A surface Si atom (bonded to 4 Ti and Si, and to C of the adsorbate; level with the adsorbate-free surface's top heavy atom) beside intact adsorbed CF on bare C54-TiSi2(001) (coverage 0.64 per nm²) was studied in r2SCAN+rVV10 (remark: the thin slab distorts; the surface is metastable, as it has a lower form; at best metastable, as a reacted form is lower), where its d_min(Si–Ti) equals 2.54 angstrom, its largest bonded Si–Ti distance equals 2.82 angstrom, its Si–Si bond length equals 2.58 angstrom and its bond length between surface Si and adsorbate C equals 1.86 angstrom.